{"formula": "Ruddlesden-Popper Ba2ZrO4", "xc": "r2SCAN", "density [g/cc]": 6.02, "decomposition energy ΔEd (compound minus competing phases) [meV/atom]": -9, "cohesive energy per atom [eV per atom]": 6.40}
{"formula": "Mn2GaC MAX phase", "xc": "r2SCAN", "density [g/cc]": 7.04, "decomposition energy ΔEd (compound minus competing phases) [meV/atom]": -12, "cohesive energy per atom [eV per atom]": 4.39, "Fermi-level density of states [per eV per atom]": 0.39, "observed": "density = 6.96 g/cm³ (theoretical density from lattice parameters)"}